DFT results

crystal & space group & method & mixing energy relative to Cu$_2$CdSnTe$_4$ and Cu$_2$HgSnTe$_4$ in the I$\bar{4}$2m structure [meV/atom] \\
\hline
orthorhombic Cu$_4$CdHgSn$_2$Te$_8$ & #38 & GGA-PBEsol & -0.049 \\